First-principles data

Within rev-vdW-DF2, MoO(acac)* on Mo(110) (acac: acetylacetonate) is found to have a shortest bond between an Mo atom of the adsorbate and an Mo atom of the surface of 2.50 Å, a closest C(ads)–Mo(surf) contact of 2.14 Å, a closest O(ads)–Mo(surf) contact of 2.10 Å, a longest carbon-carbon bond length in the adsorbate of 1.52 Å, a length of the longest C-O bond within the adsorbed species of 1.43 Å and an adsorbate Mo–C bond length of 2.34 Å.